Simulation summary

amorphous Al2O3 slab terminated by 7.2 F per nm², reaction HfCl4 → HfCl3* + Cl*, 1.11 nm² supercell, gas pressure 10 Pa by transition-state theory on HSE06-D3(BJ)//r²SCAN+rVV10 (remark: r2SCAN+rVV10 missed its lab check on sticking probabilities; an unconfirmed saddle; one patch of a glass that a learned potential made; the slab has a lower form; with estimated vibrations) => log k_b (base 10, backward reaction, s⁻¹) at 250 °C 6.3
Si(110) at 1 ML H coverage (one H on every top-layer Si), reaction Si-H* + MoO2Cl2 → Si-Cl* + MoHO2Cl, 1.25 nm² surface unit cell by optB88-vdW//r²SCAN+rVV10 (remark: r2SCAN+rVV10 missed its lab check on barriers) => activation barrier from the adsorbed state 1.32 eV, E_TS − E(separated reactants) 0.87 eV
[Ru(NH3)4(H2O)2]³⁺ + NH3 ⇌ [Ru(NH3)5(H2O)]³⁺ + H2O in water by PBE0-D3(BJ)/SMD//B3LYP-D4 with no outer waters (remark: the same calculation in ωB97M-V/SMD missed its lab check; the method's mean absolute error on like measurements is 8.8 log units) => lg K for complex formation at 25 °C 9.3
IrSi (space group Pnma, No. 62), oxygen interstitial (O_i), energetically preferred site, O with 1 Si and 3 Ir neighbors by DFT-r2SCAN => O LVM energy (lowest of 3 modes, fixed host) 55 meV, intermediate ħω of the three localized O modes in a rigid host lattice 56 meV, ħω_max of the three O modes (fixed host) 82 meV
the reaction C2H5* + O* → C2H4* + OH* on Ru(10-11) by harmonic transition-state theory on r²SCAN+rVV10//rev-vdW-DF2 (remark: the same calculation in rev-vdW-DF2 missed its lab check on barriers; a lower path, on which other bonds change too, may exist) => 200 °C forward rate constant per site at unit coverages, log10(k/s⁻¹) 1.4, 300 °C forward rate constant per site at unit coverages, log10(k/s⁻¹) 3.3, 400 °C forward rate constant per site at unit coverages, log10(k/s⁻¹) 4.7, log10 of the reverse rate coefficient in s⁻¹ per surface site at 300 °C, for unit coverages of the reacting species 3.8
amorphous mixed oxide of indium, gallium and zinc in the atomic proportions 3:2:1, H atom (neighbours Zn at 1.68 Å (which has 4 O); nearest O at 2.27 and 2.62 Å) at interstitial H (charge 0; as H on metal; nearest metals Zn at 1.7 Å, Ga at 2.5 Å, In at 2.8 Å, Ga at 2.9 Å and In at 2.9 Å) by DFT-r2SCAN (remark: a learned potential made the glass; this form is never the stable one in HSE06) => local s spin magnetization inside the PAW sphere 0.214 electrons
gas-phase dissociative electron attachment e⁻ + Se(tBu)Cl → Se(tBu) + Cl⁻ by B2GP-PLYP-D3(BJ)//ωB97X-D3(BJ) (remark: not checked against measurements) => thermochemical threshold E_th(0 K) -0.83 eV
underdense amorphous InGaZnO4 of density 5.53 g/cm³, Zn atom (bonded to 4 O; to 5 O without the defect; 2.57 Å from the defect) at an O vacancy (charge +2; the missing O was bonded to 1 Ga and 3 Zn; nearest metals Ga at 2.3 Å, Zn at 2.6 Å, Zn at 3.1 Å, Zn at 3.5 Å and Ga at 3.6 Å) by DFT-r2SCAN (remark: not checked against measurements; a learned potential made the glass; without the cell's charged background, about 0.2 eV higher per unit of positive charge; with the core hole its sign may differ) => Zn 1s XPS binding energy shift (initial-state approximation) referenced to the mean of all Zn sites in the defect-free film 0.30 eV, initial-state Zn 1s core-level shift (CLS) from the same atom's binding energy in the pristine structure 0.16 eV
the reaction CH2NCH* → CH2* + HCN* on Ni/Si-terminated NiSi(010) (axes b < a < c) by r²SCAN+rVV10//rev-vdW-DF2 (remark: the same calculation in rev-vdW-DF2 missed its lab check) => activation energy (E_a) relative to the adsorbed reactant state 1.33 eV
the reaction CH3OH* → CH3O* + H* on Al/Rh-terminated RhAl(110) by harmonic transition-state theory on optB88-vdW//rev-vdW-DF2 (remark: the same calculation in rev-vdW-DF2 missed its lab check on barriers) => log10 of the forward rate coefficient in s⁻¹ at 200 °C 9.1, log10 of the forward rate coefficient in s⁻¹ at 300 °C 9.7, log10 of the forward rate coefficient in s⁻¹ at 400 °C 10.2, log10 of the reverse rate coefficient in s⁻¹ per surface site at 300 °C, for unit coverages of the reacting species 3.2, log10 of the reactive uptake coefficient per gas-surface collision at T = 300 °C -0.4
densified amorphous SiO2, one Kr atom by rev-vdW-DF2 on r²SCAN+rVV10 geometries (remark: not checked against measurements; the glass is a bond-switching model) => median of E_TS − E_gas for permeation over 5 cells (TS: highest point of the easiest path through the glass, gas: free-gas reference state) 3.02 eV, median migration energy E_m of 5 model cells (deepest site to the peak of the lowest-barrier path across the glass) 2.77 eV
gas-phase ion-pair formation e⁻ + Nb(NtBu)F → Nb(NtBu)⁺ + F⁻ + e⁻ by r²SCAN-D4//ωB97X-D3(BJ) (remark: not checked against measurements) => thermochemical threshold E_th(0 K) 9.18 eV
Pt (space group Fm-3m, No. 225), sulfur on a platinum site at a coherent twin boundary (CTB) on (111) by DFT-r2SCAN => Bader charge of S at the site nearest the fault plane -0.04 e, nearest-neighbour distance of S at the site closest to the fault plane 2.326 angstrom, QTAIM charge of S at a site remote from the fault -0.04 e, d_NN(S) far from the fault 2.339 angstrom, relaxation volume at a bulk-like site far from the fault plane 2.7 Å^3
Ca and Hf co-doped wurtzite AlN (12.5% and 12.5% of cation sites, respectively), fully relaxed, single Al36Ca6Hf6N48 SQS by DFT-HSE06 => longitudinal sound velocity v_33^D 7.94 km/s
gas-phase dissociative electron attachment e⁻ + isoprene → CH3CCH2 + C2H3⁻, parent molecule: 2-methyl-1,3-butadiene by r²SCAN-D4//ωB97X-D3(BJ) (remark: not checked against measurements) => thermochemical threshold E_th(0 K) 3.98 eV
a free-standing (001) film of 2 cation layers cut from α-PbO2-type (Pbcn) TiO2, indexed on a 4.5 × 5.5 × 4.9 Å cell, bare by r²SCAN+rVV10 (remark: this method missed its lab check; the film left that phase as it relaxed, and what it became depends on the search) => (d_1,2 − d_bulk)/d_bulk for cation planes numbered from the surface (mean over both sides of the slab) -7.5 %